compound, system, functional, remark, base-10 logarithm of the desorption rate constant in s⁻¹ at 200 °C, base-10 logarithm of the desorption rate constant in s⁻¹ at 300 °C, base-10 logarithm of the desorption rate constant in s⁻¹ at 400 °C
Hacac adsorbed on Mo(111), Hacac: acetylacetone (enol), detailed balance with unit sticking on rev-vdW-DF2, this method missed its lab check on binding energies, -7.4, -2.8, 0.4
CH₃I on Co/Si-terminated CoSi₂(110), -, detailed balance with unit sticking on RPBE//rev-vdW-DF2, the same calculation in rev-vdW-DF2 missed its lab check on binding energies, 13.4, 13.6, 13.7
surface-bound SiBr₂ on silicon-terminated C54-TiSi₂(111), -, detailed balance with unit sticking on optB88-vdW//rev-vdW-DF2, "the same calculation in rev-vdW-DF2 missed its lab check on binding energies; some starts fell apart, so it may be short-lived", -3.2, 0.3, 2.7
CH₃NC(CH₃)NCH₂ adsorbate on Rh(111), -, detailed balance with unit sticking on optB88-vdW//rev-vdW-DF2, the same calculation in rev-vdW-DF2 missed its lab check on binding energies, -12.2, -6.8, -3.1
CH₃CHCH₂ adsorbate on Ru(10-15), -, detailed balance with unit sticking on r2SCAN+rVV10//rev-vdW-DF2, the same calculation in rev-vdW-DF2 missed its lab check on binding energies, -5.0, -1.2, 1.4
H2O adsorbed on Co/Si-terminated CoSi(100), -, detailed balance with unit sticking on rev-vdW-DF2, this method missed its lab check on binding energies, 9.0, 10.1, 10.8
CH₂CCH₂ on Si-terminated NiSi₂(111), -, detailed balance with unit sticking on optB88-vdW//rev-vdW-DF2, the same calculation in rev-vdW-DF2 missed its lab check on binding energies, -2.1, 1.4, 3.9
adsorbed cyclo-C(CHCH₃)CHCHCHCH on the (211) surface of iridium, -, detailed balance with unit sticking on rev-vdW-DF2, this method missed its lab check on binding energies, -22.5, -15.2, -10.1
adsorbate cyclo[C(CH₂CH₃)(SiI₃)CHCHCHCH] on a NiSi(111) slab with Ni and Si both in the terminating layer, -, detailed balance with unit sticking on rev-vdW-DF2, this method missed its lab check on binding energies, 1.4, 4.8, 7.2
SiH₃I adsorbate on Ru/Si-terminated RuSi(110) in the CsCl structure, -, detailed balance with unit sticking on RPBE//rev-vdW-DF2, "the same calculation in rev-vdW-DF2 missed its lab check on binding energies; a pose with a barely broken bond is lower; some starts fell apart, so it may be short-lived", 7.2, 8.8, 9.9
RuO3 adsorbed on Al-terminated RuAl(100), -, detailed balance with unit sticking on optB88-vdW//rev-vdW-DF2, the same calculation in rev-vdW-DF2 missed its lab check on binding energies, -52.8, -40.4, -31.7
CH₃CH₂CH₃ adsorbed on the Al-terminated θ-CuAl₂(001) surface, -, detailed balance with unit sticking on rev-vdW-DF2, this method missed its lab check on binding energies, 12.4, 12.7, 13.0
Al(C₂H₅)₂I on Al-terminated Al₃Ta(110), -, detailed balance with unit sticking on rev-vdW-DF2, "this method missed its lab check on binding energies; some starts fell apart, so it may be short-lived", 0.0, 3.2, 5.4
C2H4 adsorbed on Si-terminated tetragonal MoSi2(112), -, detailed balance with unit sticking on rev-vdW-DF2, this method missed its lab check on binding energies, 3.8, 6.1, 7.7
AlH₃ on Al/Ni-terminated NiAl(110), -, detailed balance with unit sticking on optB88-vdW//rev-vdW-DF2, the same calculation in rev-vdW-DF2 missed its lab check on binding energies, -4.1, -0.6, 1.9
"SiH₃CH₃ adsorbed at the Ni-terminated (100) face of δ-Ni₂Si, with axes b < a < c", -, detailed balance with unit sticking on optB88-vdW//rev-vdW-DF2, the same calculation in rev-vdW-DF2 missed its lab check on binding energies, -1.0, 2.0, 4.1
"SiO on the silicon-terminated IrSi(011) surface, Miller index referred to axes b < a < c", -, detailed balance with unit sticking on optB88-vdW//rev-vdW-DF2, the same calculation in rev-vdW-DF2 missed its lab check on binding energies, -16.0, -10.3, -6.3
AlH₃(N(CH₃)₃)(ads) on Ni(111), -, detailed balance with unit sticking on r2SCAN+rVV10//rev-vdW-DF2, the same calculation in rev-vdW-DF2 missed its lab check on binding energies, -17.0, -11.1, -7.0
Al(Me-amd)(CH₃)₂ on IrAl(110) terminated by both Al and Ir, "Me-amd: N,N'-dimethylacetamidinate", detailed balance with unit sticking on r2SCAN+rVV10//rev-vdW-DF2, the same calculation in rev-vdW-DF2 missed its lab check on binding energies, -1.5, 2.4, 5.2
CpH/Cu(111), -, detailed balance with unit sticking on rev-vdW-DF2, this method missed its lab check on binding energies, 10.7, 11.7, 12.4
MoO2I adsorbed on Si-terminated Mo3Si(110), -, detailed balance with unit sticking on optB88-vdW//rev-vdW-DF2, the same calculation in rev-vdW-DF2 missed its lab check on binding energies, -29.4, -21.0, -15.1
CpH adsorbed on Si-terminated TiSi(210) (axes b < c < a), -, detailed balance with unit sticking on r2SCAN+rVV10//rev-vdW-DF2, the same calculation in rev-vdW-DF2 missed its lab check on binding energies, 7.7, 9.5, 10.6
CH₃Br on Al-terminated Al₃Ti(110), -, detailed balance with unit sticking on optB88-vdW//rev-vdW-DF2, the same calculation in rev-vdW-DF2 missed its lab check on binding energies, 10.9, 11.4, 11.8
AlH₃ on Al/Co-terminated CoAl(110), -, detailed balance with unit sticking on optB88-vdW//rev-vdW-DF2, the same calculation in rev-vdW-DF2 missed its lab check on binding energies, -20.0, -13.8, -9.5
Al(CH₃CH(CH₃)O)(CH₃)₂ on the Al-terminated γ-TiAl(110) surface, -, detailed balance with unit sticking on optB88-vdW//rev-vdW-DF2, the same calculation in rev-vdW-DF2 missed its lab check on binding energies, -0.5, 3.0, 5.4